Calculated properties

SiOCN glass (H atomic fraction 11%, model stoichiometry Si40O40N18C10H14), reaction Si-O + HBr → Si-Br + H-O of one molecule with one Si-O bond, one site chosen for a low-lying TS, d(Si–O) = 1.63 Å, ∠Si–O–Si = 156°, 4 O on the attacked Si, 2 Si on the leaving O
functional: transition-state theory on r2SCAN+rVV10
remark: not checked against measurements; the glass is a bond-switching model; no tunnelling or back reaction
log₁₀ A (pre-exponential factor A in s⁻¹, with zero-point correction, 25 °C): 10.7
lg k at 400 °C (rate constant k in s⁻¹, reactant molecule already beside the bond): 3.3
log10 of the rate in s⁻¹, normalized per bond, at the equilibrium gas loading for 1 bar and 400 °C: 0.7
log₁₀ A (pre-exponential factor A in s⁻¹, with zero-point correction, 400 °C): 11.1
lg k at 900 °C (rate constant k in s⁻¹, reactant molecule already beside the bond): 6.7
log10 of the rate in s⁻¹, normalized per bond, at the equilibrium gas loading for 1 bar and 900 °C: 2.6

a-GeSe2, reaction Ge-Se + NH3 → Ge-NH2 + H-Se of one molecule with one Ge-Se bond, at one 2.4 Å bond picked for a low product, with the attacked Ge bonded to 4 Se, and the leaving Se to 1 Se and 1 Ge at an angle of 108° to the bond
functional: transition-state theory on r2SCAN+rVV10
remark: not checked against measurements; a learned potential made the glass; the highest of 2 saddles; a higher saddle may lie on the way; no tunnelling or back reaction
log₁₀ A (pre-exponential factor A in s⁻¹, with zero-point correction, 900 °C): 12.5

amorphous Si2N2O, reaction Si-N + HCl → Si-Cl + H-N of one molecule with one Si-N bond, at one 1.72 Å bond picked for a low transition state, with the attacked Si bonded to 1 O and 3 N, and the leaving N to 3 Si at angles of 87° and 122° to the bond
functional: transition-state theory on r2SCAN+rVV10
remark: not checked against measurements; a learned potential made the glass; the highest of 2 saddles; the attacked bond doesn't fully break; no tunnelling or back reaction
log₁₀ A (pre-exponential factor A in s⁻¹, with zero-point correction, 25 °C): 13.8
lg k at 400 °C (rate constant k in s⁻¹, reactant molecule already beside the bond): 12.4
log10 of the rate in s⁻¹, normalized per bond, at the equilibrium gas loading for 1 bar and 400 °C: 2.5
log₁₀ A (pre-exponential factor A in s⁻¹, with zero-point correction, 400 °C): 13.2
lg k at 900 °C (rate constant k in s⁻¹, reactant molecule already beside the bond): 12.6
log10 of the rate in s⁻¹, normalized per bond, at the equilibrium gas loading for 1 bar and 900 °C: 3.8

a-InGaZnO4, reaction Ga-O + H2O → Ga-OH + H-O of one molecule with one Ga-O bond, at one 1.91 Å bond chosen for a low-energy saddle point, where the Ga under attack has 5 O neighbours and the leaving O has 2 Ga and 1 In, its other bonds lying at 104° and 105° to this one
functional: transition-state theory on r2SCAN+rVV10
remark: not checked against measurements; a learned potential made the glass; other bonds change too; includes the molecule's move from another atom, where it may react more easily; a higher saddle may lie on the way; no tunnelling or back reaction
log₁₀ A (pre-exponential factor A in s⁻¹, with zero-point correction, 25 °C): 12.7
log₁₀ A (pre-exponential factor A in s⁻¹, with zero-point correction, 400 °C): 13.0
log₁₀ A (pre-exponential factor A in s⁻¹, with zero-point correction, 900 °C): 13.2

BPSG oxide with atomic ratios B/Si = 3/14 and P/Si = 2/14 (simulation cell Si28B6P4O75), reaction B-O + CH3OH → B-OCH3 + H-O of one molecule with one B-O bond, at one 1.37 Å bond between the attacked B (bonded to 3 O) and the leaving O (bonded to 1 B and 1 Si, bond angle 125°), selected for its low transition state
functional: transition-state theory on r2SCAN+rVV10
remark: not checked against measurements; the glass is a bond-switching model; no tunnelling or back reaction
log₁₀ A (pre-exponential factor A in s⁻¹, with zero-point correction, 900 °C): 13.2

H12Si108 model of a-Si:H with 10% H, reaction Si-H + HCl → Si-Cl + H2 of one molecule with one Si-H bond, scissile Si–H bond of 1.49 Å, picked for low TS energy, attacked Si bound to H at 1.49 Å and Si at 2.34, 2.36, 2.37 Å, leaving H bound to 1 Si
functional: transition-state theory on r2SCAN+rVV10
remark: not checked against measurements; a learned potential made the glass; other bonds change too; the highest of 3 saddles; a higher saddle may lie on the way; no tunnelling or back reaction
log₁₀ A (pre-exponential factor A in s⁻¹, with zero-point correction, 25 °C): 13.1
lg k at 400 °C (rate constant k in s⁻¹, reactant molecule already beside the bond): 3.7
log₁₀ A (pre-exponential factor A in s⁻¹, with zero-point correction, 400 °C): 12.9
lg k at 900 °C (rate constant k in s⁻¹, reactant molecule already beside the bond): 7.7
log₁₀ A (pre-exponential factor A in s⁻¹, with zero-point correction, 900 °C): 12.9

amorphous La2O3, reaction La-O + NH3 → La-NH2 + H-O of one molecule with one La-O bond, at one 2.34 Å bond picked as typical, with the attacked La bonded to 7 O, and the leaving O to 4 La at angles of 96°, 102° and 102° to the bond
functional: transition-state theory on r2SCAN+rVV10
remark: not checked against measurements; a learned potential made the glass; other bonds change too; includes the molecule's move from another atom, where it may react more easily; the attacked bond doesn't fully break; a higher saddle may lie on the way; no tunnelling or back reaction
log₁₀ A (pre-exponential factor A in s⁻¹, with zero-point correction, 25 °C): 14.6
log₁₀ A (pre-exponential factor A in s⁻¹, with zero-point correction, 400 °C): 13.7
log₁₀ A (pre-exponential factor A in s⁻¹, with zero-point correction, 900 °C): 13.5

amorphous GeS2, reaction S-S + HCl → S-Cl + H-S of one molecule with one S-S bond, at one 2.06 Å bond picked as typical, with the attacked S bonded to 1 S and 1 Ge, and the leaving S to 1 S and 1 Ge at an angle of 94° to the bond
functional: transition-state theory on r2SCAN+rVV10
remark: not checked against measurements; a learned potential made the glass; no tunnelling or back reaction
log₁₀ A (pre-exponential factor A in s⁻¹, with zero-point correction, 900 °C): 11.8

silicon-rich hydrogenated amorphous silicon nitride (SiN:H) with 13% H (modelled as Si52N56H16), reaction Si-H + HBr → Si-Br + H2 of one molecule with one Si-H bond, at one 1.48 Å bond picked for a low transition state, with the attacked Si bonded to 1 H and 3 N, and the leaving H to 1 Si
functional: transition-state theory on r2SCAN+rVV10
remark: not checked against measurements; the glass is a bond-switching model; no tunnelling or back reaction
log₁₀ A (pre-exponential factor A in s⁻¹, with zero-point correction, 900 °C): 12.8

organosilicate glass (SiCOH) with one methyl group to three Si (modelled as Si30C10O55H30), reaction Si-O + H2S → Si-SH + H-O of one molecule with one Si-O bond, at one 1.62 Å bond picked as typical, with the attacked Si bonded to 4 O, and the leaving O to 2 Si at an angle of 136° to the bond
functional: transition-state theory on r2SCAN+rVV10
remark: not checked against measurements; the glass is a bond-switching model; the highest of 2 saddles; rough, as the saddle's unstable mode wasn't resolved; no tunnelling or back reaction
log₁₀ A (pre-exponential factor A in s⁻¹, with zero-point correction, 900 °C): 10.7

amorphous organosilicate dielectric (SiCOH) with a CH2 bridge fraction of 0.25 (model composition Si32C16O48H32), reaction Si-O + H2S → Si-SH + H-O of one molecule with one Si-O bond, single site chosen for a low-energy transition state: bond length 1.63 Å, Si under attack with 3 O and 1 C neighbors, departing O with 2 Si neighbors and a bond angle of 138°
functional: transition-state theory on r2SCAN+rVV10
remark: not checked against measurements; the glass is a bond-switching model; rough, as the saddle's unstable mode wasn't resolved; no tunnelling or back reaction
log₁₀ A (pre-exponential factor A in s⁻¹, with zero-point correction, 25 °C): 10.2
lg k at 400 °C (rate constant k in s⁻¹, reactant molecule already beside the bond): -4.0
log10 of the rate in s⁻¹, normalized per bond, at the equilibrium gas loading for 1 bar and 400 °C: -7.7
log₁₀ A (pre-exponential factor A in s⁻¹, with zero-point correction, 400 °C): 10.7
lg k at 900 °C (rate constant k in s⁻¹, reactant molecule already beside the bond): 2.4
log10 of the rate in s⁻¹, normalized per bond, at the equilibrium gas loading for 1 bar and 900 °C: -2.4

fluorinated silica glass (SiOF) at 7 at.% F (simulated as Si36F8O68), reaction Si-O + HBr → Si-Br + H-O of one molecule with one Si-O bond, for one 1.62 Å bond between the attacked Si (bound to 1 F, 3 O) and the leaving O (bound to 2 Si, bond angle 122°), selected for a low-energy transition state
functional: transition-state theory on r2SCAN+rVV10
remark: not checked against measurements; the glass is a bond-switching model; rough, as the saddle's unstable mode wasn't resolved; the attacked bond doesn't fully break; no tunnelling or back reaction
log₁₀ A (pre-exponential factor A in s⁻¹, with zero-point correction, 25 °C): 11.6
lg k at 400 °C (rate constant k in s⁻¹, reactant molecule already beside the bond): 4.6
log10 of the rate in s⁻¹, normalized per bond, at the equilibrium gas loading for 1 bar and 400 °C: -2.8
log₁₀ A (pre-exponential factor A in s⁻¹, with zero-point correction, 400 °C): 11.5
lg k at 900 °C (rate constant k in s⁻¹, reactant molecule already beside the bond): 7.5
log10 of the rate in s⁻¹, normalized per bond, at the equilibrium gas loading for 1 bar and 900 °C: 0.6